DFT results

optB88-vdW predicts that Sn substituting for Sb in CaZnSbH [R3m] (1 in 8) (remark: doubtful) has a net spin moment of the cell of 0.398 μB and a largest spin moment on one atom of 0.092 μB.
r2SCAN gives a neutral C interstitial in Si8C7Ge [F-43m] (64-atom cell) a net spin moment of the cell of 2 μB and a largest spin moment on one atom of 0.314 μB.
PBEsol+D3 predicts that a cadmium-for-bismuth substitution (CdBi) in tetragonal Bi₂O₂Se [I4/mmm] (1/10 substitution) (remark: doubtful: a missing or small moment may come from starting with too little spin, or none) has a net spin moment of the cell of 0.000 μB and a largest spin moment on one atom of 0.000 μB.
r2SCAN predicts that an antimony-for-molybdenum substitution (SbMo) in tetragonal SrMoO₄ (1/4 substitution) has a net spin moment of the cell of 1 μB and a largest spin moment on one atom of 0.169 μB.
r²SCAN+D3(BJ) gives a neutral vacancy on the nitrogen sublattice (VN) (site 1 of 2) in monoclinic GeNO₂ [Pm] (32-atom simulation cell) a net spin moment of the cell of 3 μB.
r2SCAN predicts that neutral antisite niobium on the molybdenum sublattice (NbMo) (site 2 of 2) in a sheet of NbMo₂Se₆ (27-atom simulation cell) (remark: doubtful: the moment doesn't fit the electron count, so bands are partly filled on this k-mesh) has a net spin moment of the cell of 3.738 μB and a largest spin moment on one atom of 0.409 μB.
r2SCAN predicts that a bismuth-for-indium substitution (BiIn) in cubic Ti₃InN [Pm-3m] (1/8 substitution) (remark: doubtful: the moment doesn't fit the electron count, so bands are partly filled on this k-mesh) has a net spin moment of the cell of 1.436 μB and a largest spin moment on one atom of 0.521 μB.
r²SCAN+D3(BJ) gives a neutral Se vacancy in Mo2S2SeTe [P-6m2] (36-atom cell) a net spin moment of the cell of 0.084 μB and a largest spin moment on one atom of 0.022 μB.